DFT results

Hf2O9P2 in Cmce
functional: r²SCAN
formation energy: -3.1 eV/atom

tetragonal CuSrO2
functional: r²SCAN
formation energy: -1.9 eV/atom

rocksalt NpP
functional: r²SCAN
formation energy: -1.5 eV/atom

TlCu2S2 in I4/mmm
functional: r²SCAN
formation energy: -0.4 eV/atom